Computed values

According to r2SCAN meta-GGA, SrIrIn2Ga2 (Pmma) has a lattice constant a of 8.338 Å, a lattice constant b of 4.256 Å, a lattice constant c of 7.328 Å, a density of 8.287 g/cm³, a mean distance to the nearest neighbour of 2.718 Å and a shortest distance between two atoms of 2.391 Å. According to GGA-PBEsol, Zn2Hg2STe3 (Cm, #8) has a lattice constant a of 7.511 Å, a lattice constant b of 4.341 Å, a lattice constant c of 14.36 Å, a density of 6.820 g/cm³, a mean distance to the nearest neighbour of 2.565 Å and a mean distance from S to its nearest neighbour of 2.307 Å. According to r2SCAN meta-GGA, Pd9AuIn2 (P4/mmm, #123) has a lattice constant a of 4.004 Å and a lattice constant c of 11.89 Å. At the r²SCAN+D3(BJ) level, HfSnS2Se2 (P2/m, #10) shows a lattice constant a of 6.098 Å, a lattice constant b of 3.697 Å, a lattice constant c of 6.532 Å, a density of 5.863 g/cm³, a mean distance to the nearest neighbour of 2.599 Å and a mean distance from Sn to its 6 nearest neighbours of 2.658 Å. According to r2SCAN meta-GGA, CoAuCuSn3 (P-3m1, #164) has a lattice constant a of 4.088 Å, a lattice constant c of 15.85 Å, a density of 9.781 g/cm³, a mean distance to the nearest neighbour of 2.597 Å and a shortest distance between two atoms of 2.485 Å. According to r2SCAN meta-GGA, MgMnSn (P4/nmm, #129) has a lattice constant a of 4.307 Å and a lattice constant c of 6.858 Å. According to r2SCAN meta-GGA, Sr2Pd4ZnSi3 (P-4m2) has a lattice constant a of 4.350 Å and a lattice constant c of 9.903 Å. At the r2SCAN meta-GGA level, Pb3Sn3Se2Te4 (Cm, #8) (remark: doubtful: the k-mesh, or the interpolation on it, may be too coarse) shows a lattice constant a of 15.16 Å, a lattice constant b of 4.472 Å and a lattice constant c of 12.97 Å. According to r²SCAN+D3(BJ), tetragonal antiperovskite Li2HOCl has a lattice constant a of 3.874 Å, a density of 1.989 g/cm³, a mean distance to the nearest neighbour of 1.667 Å and a mean spacing of the layers of 3.691 Å. At the r²SCAN+rVV10 level, NaHg11S12 (C2, #5) shows a lattice constant a of 14.13 Å, a lattice constant b of 8.168 Å and a lattice constant c of 9.629 Å. At the r2SCAN meta-GGA level, Ag3Al4 (R-3m, #166) shows a lattice constant a of 2.939 Å, a lattice constant c of 46.18 Å, a density of 6.225 g/cm³, a mean distance to the nearest neighbour of 2.743 Å and a shortest distance between two atoms of 2.729 Å. At the rVV10 level, HgSb13Se7Te14 (R3, #146) shows a lattice constant a of 11.33 Å and a lattice constant c of 30.16 Å. At the r2SCAN meta-GGA level, Cd substituting for Ga in MnAu2Ga (Fm-3m) (1 in 8) shows a lattice constant a of 6.426 Å, a mean distance from the doped site to its 8 nearest neighbours of 2.860 Å and a change in volume per atom of 0.908 %. According to r2SCAN meta-GGA, La3Cu4P4 (Immm, #71) has a lattice constant a of 4.056 Å, a lattice constant b of 4.200 Å and a lattice constant c of 23.57 Å. According to r2SCAN meta-GGA, Ag substituting for In in MgAuIn (F-43m) (1 in 16) has a lattice constant a of 6.448 Å, a mean distance from the doped site to its 4 nearest neighbours of 2.826 Å and a change in volume per atom of -0.304 %. According to r²SCAN+D3(BJ), RbO8 (P4/mmm, #123) has a lattice constant a of 5.063 Å and a lattice constant c of 5.408 Å. At the r2SCAN meta-GGA level, the point defect Se(S) (3-fold site) in Mo4GaS8 (F-43m, #216) (3.12% Se substitution) shows a lattice constant a of 9.798 Å, a mean distance from the doped site to its 3 nearest neighbours of 2.456 Å and a change in volume per atom of 0.478 %. According to r2SCAN meta-GGA, the point defect Na(Ca) in CaSnO3 (calcium stannate) (R-3, #148) (1/8 substitution) has a lattice constant a of 5.493 Å, a lattice constant c of 15.38 Å, a mean distance from the doped site to its 6 nearest neighbours of 2.423 Å and a change in volume per atom of 0.157 %. At the HSE06 hybrid DFT level, CdHgZn6Te8 (Cm, #8) shows a lattice constant a of 30.07 Å, a lattice constant b of 4.408 Å and a lattice constant c of 7.627 Å. According to r2SCAN meta-GGA, the point defect As(Te) in CsRbHgTe (F-43m, #216) (1/8 substitution) has a lattice constant a of 8.798 Å, a mean distance from the doped site to its 8 nearest neighbours of 3.776 Å and a change in volume per atom of -0.870 %. At the r2SCAN meta-GGA level, Pt4Pd3Al (Fmmm, #69) shows a lattice constant a of 5.506 Å, a lattice constant b of 5.531 Å, a lattice constant c of 15.60 Å, a density of 15.75 g/cm³, a mean distance to the nearest neighbour of 2.722 Å and a mean distance from Pt to its 12 nearest neighbours of 2.759 Å. At the r2SCAN meta-GGA level, BaPtPdIn2 (P4/nmm) shows a lattice constant a of 4.796 Å, a lattice constant c of 10.68 Å, a density of 9.036 g/cm³, a mean distance to the nearest neighbour of 2.880 Å and a shortest distance between two atoms of 2.706 Å. At the r2SCAN meta-GGA level, the point defect Zr(Hf) in HfPdCuGa (F-43m, #216) (1/8 substitution) shows a lattice constant a of 6.276 Å, a mean distance from the doped site to its 8 nearest neighbours of 2.744 Å and a change in volume per atom of 0.233 %. At the r2SCAN meta-GGA level, CuAl2AsSe2 (I-4m2, #119) shows a lattice constant a of 3.955 Å, a lattice constant c of 16.90 Å, a density of 4.402 g/cm³, a mean distance to the nearest neighbour of 2.424 Å and a shortest distance between two atoms of 2.414 Å.